First-principles data

Calculations on Mn₂Ge in P6₃/mmc (-0.5% equibiaxial strain in (0001)) with r²SCAN yield a density of electronic states g(E) within roughly 0.2 eV on either side of the Fermi level of 0.477 states/eV per atom, a spin polarization ratio near the Fermi energy of -18.32 %, a largest atomic spin magnetic moment of 3.436 μ_B, an E_strain of 0.563 meV atom⁻¹ and an average of the two in-plane principal stresses (tension taken as positive) of -1.469 GPa.
Calculations on AuCdAs in P3m1 with r2SCAN+rVV10 yield a density of electronic states g(E) within roughly 0.2 eV on either side of the Fermi level of 0.354 states/eV per atom and a mean carrier speed at the Fermi energy of 8.679 10⁵ m/s.
Calculations on ZnScSe₂ in P4/mmm (using the MgScSe₂ cell parameters) with r²SCAN yield a density of electronic states g(E) within roughly 0.2 eV on either side of the Fermi level of 0.427 states/eV per atom, a mean carrier speed at the Fermi energy of 6.235 10⁵ m/s, a ħω_p (directional average) of 4.875 eV, an intraband plasma energy for polarisation parallel to the basal plane of 5.214 eV, an intraband plasma frequency ω_p (E ∥ c) of 4.114 eV and a direction-averaged ρλ of 14.33 10⁻¹⁶ Ω m².
Calculations on TiIrGe in P-6m2 (uniaxial strain ε = -0.75% along [0001]) with optB88-vdW yield a density of electronic states g(E) within roughly 0.2 eV on either side of the Fermi level of 0.673 states/eV per atom, a mean carrier speed at the Fermi energy of 4.225 10⁵ m/s, an E_strain of 0.603 meV atom⁻¹ and a uniaxial stress (+ tensile, − compressive) of -2.345 GPa.
Calculations on Ag2Au in Cmcm (on the lattice of Ag2In) with r2SCAN+rVV10 yield a density of electronic states g(E) within roughly 0.2 eV on either side of the Fermi level of 0.278 states/eV per atom.
With DFT-LDA, we obtain for Al4NSb3 in I-42m (+3% uniaxial strain along [110]) a density of electronic states g(E) within roughly 0.2 eV on either side of the Fermi level of 0.090 states/eV per atom.
Calculations on MgLaMn2Al in I-4m2 with HSE (remark: doubtful: it relaxed to a cell whose proportions differ from the given one's by over 8%) yield a density of electronic states g(E) within roughly 0.2 eV on either side of the Fermi level of 0.466 states/eV per atom, a spin polarization ratio near the Fermi energy of 26.13 %, a polycrystalline shear modulus in the Voigt-Reuss-Hill approximation of 19.18 GPa, a Hill Young's modulus E_H of 50.98 GPa, an elastic stiffness constant C11 of 60.08 GPa and an elastic stiffness constant C12 of 42.74 GPa.
Calculations on HfNbAsP in P-6m2 (using the HfZrAsP cell parameters) with DFT-LDA yield a density of electronic states g(E) within roughly 0.2 eV on either side of the Fermi level of 0.496 states/eV per atom.
With GGA-PBEsol, we obtain for Hf₄RhZn in P4/mmm (+3% equibiaxial strain in (001)) a density of electronic states g(E) within roughly 0.2 eV on either side of the Fermi level of 0.637 states/eV per atom, an E_strain of 18.74 meV atom⁻¹ and an average of the two in-plane principal stresses (tension taken as positive) of 5.423 GPa.
Calculations on Mg₂ZrZn₆ in P6/mmm with r2SCAN+D3(BJ)-ATM yield a density of electronic states g(E) within roughly 0.2 eV on either side of the Fermi level of 0.419 states/eV per atom.
Calculations on IrPtGe in F-43m with r2SCAN+SOC yield a density of electronic states g(E) within roughly 0.2 eV on either side of the Fermi level of 0.323 states/eV per atom.
Calculations on Mg₂Ge in P4/nmm with LAK yield a density of electronic states g(E) within roughly 0.2 eV on either side of the Fermi level of 0.258 states/eV per atom.
Calculations on BaPtAl₂ in R-3m with DFT-LDA yield a density of electronic states g(E) within roughly 0.2 eV on either side of the Fermi level of 0.739 states/eV per atom and a mean carrier speed at the Fermi energy of 4.410 10⁵ m/s.
Calculations on α-Pt₂Si with GGA-PBEsol yield a density of electronic states g(E) within roughly 0.2 eV on either side of the Fermi level of 0.250 states/eV per atom and a mean carrier speed at the Fermi energy of 10.52 10⁵ m/s.
With HSE, we obtain for FeSi in Pm-3m (+2% biaxial strain in the (110) plane) (remark: doubtful: the average over energy may be far from the value at the Fermi level itself, and can even change the other way) a density of electronic states g(E) within roughly 0.2 eV on either side of the Fermi level of 0.048 states/eV per atom.
With HISS, we obtain for Os₄Al₃Si in P4/mmm a density of electronic states g(E) within roughly 0.2 eV on either side of the Fermi level of 0.444 states/eV per atom, a polycrystalline shear modulus in the Voigt-Reuss-Hill approximation of 152.2 GPa, a Hill Young's modulus E_H of 388.5 GPa, an elastic stiffness constant C11 of 486.4 GPa, an elastic stiffness constant C12 of 201.5 GPa and an elastic stiffness constant C13 of 191.8 GPa.
Calculations on AuAg₄ in I4/m (external pressure of 5 GPa) with HSE yield a density of electronic states g(E) within roughly 0.2 eV on either side of the Fermi level of 0.208 states/eV per atom.
Calculations on In3AlPSb3 in R3m (on the lattice of Ga3AlPSb3) with GGA-PBEsol yield a density of electronic states g(E) within roughly 0.2 eV on either side of the Fermi level of 0.037 states/eV per atom.
With HSE, we obtain for NiAg in R-3m a density of electronic states g(E) within roughly 0.2 eV on either side of the Fermi level of 0.470 states/eV per atom, a spin polarization ratio near the Fermi energy of -51.49 % and a largest atomic spin magnetic moment of 0.977 μ_B.
With r²SCAN, we obtain for HfTaNbC2 in Imm2 (-2% biaxial strain in the (001) plane) a density of electronic states g(E) within roughly 0.2 eV on either side of the Fermi level of 0.272 states/eV per atom, an E_strain of 19.38 meV atom⁻¹ and an average of the two in-plane principal stresses (tension taken as positive) of -11.64 GPa.
Calculations on Ir₃Li in P4/mmm (using the Ir₃Zn cell parameters) with v2-sregTM (remark: doubtful) yield a density of electronic states g(E) within roughly 0.2 eV on either side of the Fermi level of 0.702 states/eV per atom.
Calculations on CaPd₂Ga₃ in P6/mmm with GGA-PBEsol yield a density of electronic states g(E) within roughly 0.2 eV on either side of the Fermi level of 0.482 states/eV per atom, a polycrystalline shear modulus in the Voigt-Reuss-Hill approximation of 47.10 GPa, a Hill Young's modulus E_H of 122.7 GPa, an elastic stiffness constant C11 of 149.7 GPa, an elastic stiffness constant C12 of 63.36 GPa and an elastic stiffness constant C13 of 76.14 GPa.
Calculations on Ag₄SrAs₂ in R-3m with AM05 yield a density of electronic states g(E) within roughly 0.2 eV on either side of the Fermi level of 0.122 states/eV per atom.
With GGA-PBEsol, we obtain for ZrTaW₈ in P-1 a density of electronic states g(E) within roughly 0.2 eV on either side of the Fermi level of 0.448 states/eV per atom, a polycrystalline shear modulus in the Voigt-Reuss-Hill approximation of 121.8 GPa, a Hill Young's modulus E_H of 318.8 GPa, a polycrystalline Poisson's ratio ν (Hill average) of 0.309, a polycrystalline longitudinal elastic wave velocity v_l of 4.971 km/s and a transverse elastic wave velocity in the polycrystal of 2.614 km/s.